{"compound": "intermetallic PdAuAl4", "system": "(101)-oriented slab, approximately 14 Å thick, {111} in cubic notation, with indium replacing the outermost aluminum", "method": "optB86b-vdW", "calculated band gap [eV]": 0.00}
{"compound": "Hf3Ir3Co3Al2In", "space_group": "Imm2, No. 44", "method": "r2SCAN", "calculated band gap [eV]": 0.00}
{"compound": "SrCuInSeS2", "space_group": "Cmc21, No. 36", "method": "HSE06", "calculated band gap [eV]": 1.47}
{"compound": "intermetallic Hf2In4Ga", "space_group": "P4/mbm, No. 127", "system": "(1 0 0) surface plane, thickness t = 5.0 Å", "method": "PBEsol", "calculated band gap [eV]": 0.00}